DFT results

Q: What does r2SCAN+rVV10 give for Rb$_{2}$Tl$_{2}$Br$_{5}$ in #46?
A: The mass density is 4.44 g cm⁻³, the formation energy ΔE$_{cp}$ relative to the most competing phases is 88 meV per atom, the energy of cohesion is 2.80 eV atom⁻¹ and the electronic DOS g(E$_{F}$) is 0.12 per eV per atom.